We ran PBEsol ΔSCF on r2SCAN+rVV10 geometries on a surface O atom (bonded to 4 Zn; 1.6 Å below the adsorbate-free surface's top heavy atom) beside intact adsorbed iPrOH on wurtzite ZnO(10-10) fluorinated to 11.9 F/nm² (surface coverage 0.75 nm⁻²) (remark: its lab check passed, but had no case like this; the surface is metastable, as it has a lower form; a bond of the surface opens) and found that its O 1s core ionization energy (relative to the vacuum level of the surface with no adsorbate, calibrated using one experimental peak) is 537.32 eV and its ΔBE(O 1s) vs. the substrate peak is 0.13 eV. We ran PBEsol ΔSCF on r2SCAN+rVV10 geometries on an O atom (in C5H5F3O2; bonded to C, and to Si of the surface; accepting an H bond from O) of reacted trifluoroacetylacetone (enol) (turned into C6H8F3O2 (with CH3 from the slab, on Si)) on low-cristobalite SiO<sub>2</sub> (101) facet carrying trimethylsilyloxy groups at 2.4/nm² and OH at 2.4/nm² (surface coverage 0.61 nm⁻²) (remark: its lab check passed, but had no case like this; one of several forms of this termination; other products may be lower) and found that its O 1s core ionization energy (relative to the vacuum level of the surface with no adsorbate, calibrated using one experimental peak) is 537.06 eV and its ΔBE(O 1s) vs. the substrate peak is -0.16 eV. When an O atom (bonded to 1 Si at 1.66 Å, 1 Al at 1.88 Å and 1 Ru at 2.20 Å; bonded to the added Al; 1.6 Å into the amorphous SiO2 from the electrode's outer plane) at Al on Ru's site (in the electrode's outer plane) in a stack of Ru(0001)/amorphous SiO<sub>2</sub>/Ru(0001) with an excess of 1.1 O atoms nm⁻² is calculated with PBEsol ΔSCF on r2SCAN geometries (remark: atoms' shifts narrowly missed their lab check; one small model of the interface; the oxide's binding energies are probably too high), the Fermi-level-referenced O 1s binding energy (calibrated with one measured line) is 530.95 eV. When an O atom (in C4H11O3P; bonded to P, and to Si of the surface) of reacted BuPO3H2 (bonded to the surface, from which Cl came loose) on Si(100)-(2×1):Cl with Cl–Si–Si–Cl dimers (surface coverage 0.42 nm⁻²) is calculated with HSE06 ΔSCF on r2SCAN+rVV10 geometries (remark: its lab check passed, but had no case like this; other products may be lower), the O 1s core ionization energy (relative to the vacuum level of the surface with no adsorbate, calibrated using one experimental peak) is 538.54 eV. We ran r2SCAN ΔSCF on r2SCAN+rVV10 geometries on an O atom (in C5H7O; bonded to C, and to 3 Ti of the surface) of reacted acetylacetone (enol) (split into C5H7O (on Ti), O (on Ti) and H (on Ti)) on Ti(0001) (clean surface) (surface coverage 0.84 nm⁻²) (remark: its lab check passed, but had no case like this; other products may be lower) and found that its O 1s core-level binding energy relative to E<sub>F</sub> (calibrated against one experimental peak) is 531.63 eV. When an O atom (bonded to C, and to Hf of the surface; O-C 1.16 Å, O-surface Hf 2.50 Å) of intact adsorbed Co(CO)3(NO) on hydroxylated monoclinic HfO<sub>2</sub> (-111) facet with 2.3 terminal OH and 2.3 μ-OH groups per nm² (surface coverage 0.76 nm⁻²) is calculated with r2SCAN ΔSCF on r2SCAN+rVV10 geometries (remark: its lab check passed, but had no case like this; a bond of the surface opens), the O 1s core ionization energy (relative to the vacuum level of the surface with no adsorbate, calibrated using one experimental peak) is 538.42 eV, the ΔBE(O 1s) vs. the substrate peak is 3.21 eV, the O 1s XPS shift due to initial-state effects, measured from the substrate's own peak is 2.57 eV and the screening component of the substrate-referenced oxygen 1s binding-energy shift is 0.64 eV. We ran PBEsol ΔSCF on r2SCAN+rVV10 geometries on a surface O atom (bonded to 3 La, and to Si of the adsorbate; 0.5 Å above the adsorbate-free surface's top heavy atom) beside reacted SiH2I2 (split into H2ISi (on La and O) and I (on La)) on clean hexagonal La<sub>2</sub>O<sub>3</sub>(0001) (surface coverage 0.83 nm⁻²) (remark: its lab check passed, but had no case like this; other products may be lower; a little less sure, as it converged slowly) and found that its O 1s core ionization energy (relative to the vacuum level of the surface with no adsorbate, calibrated using one experimental peak) is 535.66 eV. When a surface O atom (bonded to Si, and to C of the adsorbate; level with the adsorbate-free surface's top heavy atom) beside reacted CF2 (turned into CHF2 (with H from the slab, on O)) on 4H-SiC(0001), with one OH on each top Si atom (coverage 1.02 per nm²) is calculated with HSE06 ΔSCF on r2SCAN+rVV10 geometries (remark: an idealized termination; other products may be lower), the O 1s core ionization energy (relative to the vacuum level of the surface with no adsorbate, calibrated using one experimental peak) is 537.52 eV. We ran HSE06 ΔSCF on r2SCAN+rVV10 geometries on an O atom (in ClMoO2; bonded to Mo, and to Y of the surface) of reacted MoO2Cl2 (split into ClMoO2 (on O and Y) and Cl (on Y)) on fluorinated bixbyite Y<sub>2</sub>O<sub>3</sub>(111) at a bridging F coverage of 3.1 nm⁻² (surface coverage 0.52 nm⁻²) (remark: its lab check passed, but had no case like this; other products may be lower; less sure, as electrons probably drifted into a level that the hole pulls down) and found that its O 1s core ionization energy (relative to the vacuum level of the surface with no adsorbate, calibrated using one experimental peak) is 536.46 eV and its ΔBE(O 1s) vs. the substrate peak is 2.54 eV. When an O atom (bonded to 3 Rh of the surface) of the adsorbed product of the step OMe* → O* + CH3* (earlier: OMe is adsorbed alone) on Rh(111) (clean surface) (surface coverage 1.01 nm⁻²) is calculated with PBEsol ΔSCF on r2SCAN+rVV10 geometries (remark: the product may have lower forms), the O 1s core-level binding energy relative to E<sub>F</sub> (calibrated against one experimental peak) is 530.12 eV. We ran HSE06 ΔSCF on r2SCAN+rVV10 geometries on a surface O atom (bonded to H and 2 Zr, and to Al of the adsorbate; level with the adsorbate-free surface's top heavy atom) beside the adsorbed product of the step O-H* + AlMe2(OiPr) → O-AlMe(OiPr)* + CH4 on hydroxylated (001) surface of monoclinic ZrO<sub>2</sub> with 7.5 bridging OH groups per nm² (surface coverage 0.93 nm⁻²) (remark: its lab check passed, but had no case like this; the product may have lower forms) and found that its O 1s core ionization energy (relative to the vacuum level of the surface with no adsorbate, calibrated using one experimental peak) is 536.92 eV and its ΔBE(O 1s) vs. the substrate peak is 1.87 eV. When an O atom (in ClMoO2; bonded to Mo; accepting 2 H bonds from N; one of 2 alike) of the adsorbed product of the step N-H* + MoO2Cl2 → N-MoO2Cl* + HCl on θ-TaN(0001), with a full layer of NH in the places of the next N (surface coverage 1.12 nm⁻²) is calculated with RPBE ΔSCF on r2SCAN+rVV10 geometries (remark: its lab check passed, but had no case like this; an idealized termination; the program warned about the relaxation's electronic state; the slab is probably too thin, so it may be 0.4 eV off; the product may have lower forms), the O 1s core-level binding energy relative to E<sub>F</sub> (calibrated against one experimental peak) is 529.87 eV.